Task: estimate the TASK result for O vacancy with 2 added H atoms near the amorphous HfO2/amorphous In3GaZn2O8 interface (0.0 Å into the amorphous HfO2 from interface 2) (remark: one site in one model; the glass itself may hold the carrier; the passivant doesn't stay bonded at the defect; a nearby site is lower; a lower state of another sort isn't counted; includes a wider rearrangement of the stack; the same calculation in HSE06 missed its lab check).
Answer: +4/+2 CTL referenced to the VBM of amorphous In3GaZn2O8 1.52 eV

Task: estimate the TASK result for W on In's site with added H near the interface of amorphous Al2O3 on amorphous In3GaZn2O8 (0.3 Å into the amorphous In3GaZn2O8 from interface 1) (remark: one site in one model; the glass itself may hold the carrier; the same calculation in HSE06 missed its lab check).
Answer: +4/+2 CTL referenced to the VBM of amorphous In3GaZn2O8 1.38 eV